Simulation summary

α-alumina, Zn_{Al}, in its lowest form at each charge; DFT (r2SCAN) (remark: the supercell may bias an open shell's anisotropy; not checked against measurements); slope of the defect formation energy versus biaxial strain in the (001) plane (tensile positive) for charge state 0: -112 meV/%; strain sensitivity of the defect formation energy under [100] uniaxial tensile stress, signed minimum over orientations (q = 0): -53 meV/%; rate of change of the formation energy with uniaxial-stress tensile strain along [100], q = 0, highest value over orientations: -19 meV/%